{"formula": "HfAu2Al", "sg": "Fm-3m, #225", "xc": "HISS", "electronic density of states near the Fermi level (within about 0.2 eV) [states/eV per atom]": 0.238, "Fermi velocity averaged over the Fermi surface [10⁵ m/s]": 10.16}
{"formula": "Zn4SSe2Te", "sg": "Cm", "xc": "r2SCAN meta-GGA", "electron band mass [m0]": 0.14}
{"formula": "spinel ZnGa2O4", "sg": "Fd-3m", "xc": "HSE06+BSE", "589 nm refractive index with excitonic contributions included": 1.965, "experiment": "refractive index = 1.936 (spinel, single crystal, at 800 nm, ellipsometry)"}
{"formula": "Cd2ZnS2Se", "sg": "Imm2, #44", "xc": "PET-OMAD-S (machine-learned potential)", "V/N [A^3/atom]": 23.8}
{"formula": "niobium arsenide (NbAs)", "sg": "I4_1md, #109", "case": "+1.8% shear strain between [100] and [001]", "xc": "PET-MAD-S 1.6 (machine-learned potential)", "lowest optical phonon frequency at Γ (imaginary shown as negative) [1/cm]": 146.4}
{"formula": "1T-HfS2", "sg": "P-3m1", "xc": "r²SCAN+D3(BJ)", "V/N [A^3/atom]": 22.4}
{"formula": "Cd3ZnS2Te2", "sg": "P3m1, #156", "case": "at 6 GPa", "xc": "PET-MAD-S 1.6 (machine-learned potential)", "V/N [A^3/atom]": 25.8}
{"formula": "Pb4Sn2SeSTe4", "sg": "C2, #5", "xc": "r2SCAN meta-GGA", "remark": "doubtful", "electron band mass [m0]": 0.16}
{"formula": "HfWS2Te2", "sg": "P3m1, #156", "xc": "r²SCAN+rVV10", "electronic density of states near the Fermi level (within about 0.2 eV) [states/eV per atom]": 0.244}
{"formula": "LuNaSSe", "sg": "R-3m, #166", "xc": "TASK", "calculated minimum direct band gap [eV]": 4.250}
{"formula": "ZnAl2B6", "sg": "P6/mmm, #191", "xc": "optB86b-vdW", "electronic density of states near the Fermi level (within about 0.2 eV) [states/eV per atom]": 0.103}
{"formula": "SBr", "sg": "Aea2, #41", "xc": "r²SCAN+D3(BJ)", "remark": "doubtful: it relaxed to a cell whose proportions differ from the given one's by over 8%", "lowest optical phonon frequency at Γ (imaginary shown as negative) [1/cm]": 27.88}